Within r2SCAN+rVV10, CaNiSn₂Ge (calcium nickel tin germanide) [I4mm, no. 107] is found to have a heat of formation of -0.41 eV per atom.